Calculated properties

The 24 Ga atoms in amorphous InGaZnO₄ generated with a cooling rate of 3 K/ps (pristine structure from quench run 3) was studied in r2SCAN meta-GGA (remark: not checked against measurements; a learned potential made the glass), where its initial-state Ga 1s core-electron binding energy (CEBE) relative to the mean of all Ga atoms, averaged across the 15 with bonds to 4 O equals 0.01 eV and its initial-state Ga 1s core-electron binding energy (CEBE) relative to the mean of all Ga atoms, averaged across the 9 with bonds to 5 O equals -0.01 eV.
Within r2SCAN+rVV10, the reaction Si-N + H2 → Si-H + H-N of one molecule with one Si-N bond in amorphous Si₃₆N₂₂C₂₈H₅₄ (SiCN:H, [H] = 39 at.%) (at one 1.79 Å bond picked for a low transition state, with the attacked Si bonded to 1 N and 3 C, and the leaving N to 3 Si at angles of 106° and 115° to the bond, with the molecule beside it, before it reacts) (remark: the glass is a bond-switching model) is found to have a q_Bader(attacked Si) of 2.86 e, a leaving N Bader charge of -2.30 e, a Bader charge on the attacking H atom of the molecule of -0.01 e and a net Bader charge on the transferring H of 0.01 e.
Tricarbonyl(trimethylenemethane)ruthenium adsorbed on a full inhibitor layer of butylphosphonic acid (bound by BuPO3H2 + OH* → PC4H10O3* + H2O; 0.7 per nm²) on methylated amorphous SiO2 (a model of SiOCH), with 2.8 Si-CH3 and 1.4 OH per nm² (1.45 nm² cell) was studied in r2SCAN+rVV10 (remark: not checked against measurements; one patch of a glass that a learned potential made; the slab may have a lower form), where its ΔE_ads for the molecularly adsorbed state (negative = stable) equals -0.60 eV.
Within optB88-vdW//rev-vdW-DF2, H transfer from adsorbed cyclo[CH₂CH₂CHCHCH] to the Co(0001) surface to form adsorbed cyclopentadiene (remark: the same calculation in rev-vdW-DF2 missed its lab check) is found to have a forward barrier E_a,fwd, referenced to the adsorbed reactant of 0.36 eV.
Within HSE06 (partly with r2SCAN force constants) + T-matrix and Boltzmann transport, Mg_In in cubic indium sesquioxide (In position of site symmetry C2, defect charge -1, defect density 1E20/cm³, 300 K, BTE-RTA, electron-phonon scattering not included) (remark: the same calculation in r2SCAN missed its lab check on dopants that give free carriers; the defect's scattering is probably a little low) is found to have a phonon frequency at 50% cumulative lattice thermal conductivity of 1.5 THz and a phonon mean free path ℓ at which the normalised accumulated κ is 50% of 120 nm.
SiMe3(OH) adsorbed on bare α-Al2O3(0001) (0.73 intact molecules per nm²) was studied in r2SCAN+rVV10 (remark: not checked against measurements; at best metastable, as a reacted form is lower in r2SCAN+rVV10), where its adsorption energy E_ads (negative = exothermic) equals -1.89 eV.
the Kr + Pb system (two neutral atoms in free space) (most stable electronic state found within the spin-unrestricted approach) was studied in scalar-relativistic r2SCAN, where its number of spin-up minus spin-down electrons with the atoms 0.8 Å apart equals 2, its number of spin-up minus spin-down electrons with the atoms 0.9 Å apart equals 2, its number of spin-up minus spin-down electrons with the atoms 1 Å apart equals 2, its number of spin-up minus spin-down electrons with the atoms 1.1 Å apart equals 2, its number of spin-up minus spin-down electrons with the atoms 1.2 Å apart equals 2 and its number of spin-up minus spin-down electrons with the atoms 1.3 Å apart equals 2.
Within rev-vdW-DF2, cyclo[C(C(CH₃)₂)CHCHC(CH₃)CHCH]* → cyclo[C(C(CH₂)(CH₃))CHCHC(CH₃)CHCH]* + H* on Ru(0001) (remark: not checked against measurements) is found to have a reaction energy at infinite separation of the adsorbed species of -0.49 eV.
The reaction O-[C4H12NSi]* + Hf(NMe2)4 → O-Hf(NMe2)3* + [C4H12NSi]NMe2* (Hf(NMe2)4 = tetrakis(dimethylamido)hafnium) at a full inhibitor layer of bis(dimethylamino)dimethylsilane (bound by SiMe2(NMe2)2 + H* → SiC4H12N* + C2H7N; 2.3 per nm²), less one molecule per cell, on hydroxylated monoclinic ZrO2(-111), with 4.5 bridging OH per nm² (1.33 nm² cell, gas at 10 Pa) was studied in transition-state theory on optB88-vdW//r2SCAN+rVV10 (remark: not checked against measurements; an unconfirmed saddle; with estimated vibrations), where its log10 of the surface reaction rate constant relative to the adsorbed state, k in s⁻¹, T = 250 °C equals -22.4.
Within optB88-vdW on rev-vdW-DF2 geometries, an ordered monolayer of the carboxylic acid C19H38O2 (R-COOH → RCOO* + H*, R = octadecyl, H* on a surface anion) on bare (1̄11)-oriented monoclinic HfO₂ surface (surface density 2.29 molecules per nm², 1 in each cell) (remark: not checked against measurements) is found to have an energy of reaction per attached molecule starting from the unfunctionalised substrate and the gas (negative if downhill) of -4.60 eV.
the reaction Cu(hfac)(vtms)* → Cu(CF3C(O)CC(CF3)O)(vtms)* + H* on Al-terminated θ-CuAl2(001) (hfac: hexafluoroacetylacetonate, vtms: vinyltrimethylsilane, SiC5H12) was studied in rev-vdW-DF2 (remark: this method missed its lab check; it probably has a faster way to split), where its forward barrier E_a,fwd, referenced to the adsorbed reactant equals 1.68 eV and its TS energy vs. gas-phase reactant equals -1.67 eV.
The band of the Si-Cl stretch of Cl bonded to Si (mixed with the Si-Si stretch of Si bonded to three Cl and Si; one mode per cell) at the reacting site after the step SiCl2(g) + Cl* → SiCl3* (at a surface Si atom) on Cl:Si(001)-2×1 (cell covering 2.4 square nanometres) was studied in r2SCAN+rVV10 (remark: not checked against measurements; this method's intensities are noisy on Si and Ge, and weak ones by twofold or more; the product may have lower forms), where its IR intensity per cell with the field normal to the surface equals 5.1 km/mol.